Simulation summary

amorphous InGaZnO4 of low density (5.24 g/cm³), Ga atom (neighbours O at 1.83, 1.84 and 1.89 Å; H at 1.59 Å; nearest metal Zn at 3.09 Å; 1.59 Å from the defect) at an O vacancy holding one H (charge -1; as H on metal; the missing O was bonded to 2 In, 1 Ga and 1 Zn; nearest metals Zn at 1.8 Å, Ga at 1.9 Å, In at 2.0 Å, In at 2.6 Å and In at 3.8 Å); r2SCAN (remark: such values missed their lab check; a learned potential made the glass; it may ionize in a larger cell; metals trap two of the electrons, and in HSE06 such forms are almost never as stable as charge +1); nuclear quadrupole coupling constant C_Q of ⁷¹Ga: -15.8 MHz; electric field gradient asymmetry parameter: 0.89
amorphous Ga2O3, Ga atom (bonded to 4 O; 3.48 Å from the defect) at interstitial H (charge -1; as H on metal; nearest metals Ga at 1.6 Å, Ga at 1.7 Å, Ga at 2.5 Å, Ga at 2.6 Å and Ga at 3.2 Å); LAK on r2SCAN geometries (remark: such values missed their lab check; a learned potential made the glass; usually not the lowest form at this charge; the sign means little, as η is near 1); nuclear quadrupole coupling constant C_Q of ⁷¹Ga: -10.0 MHz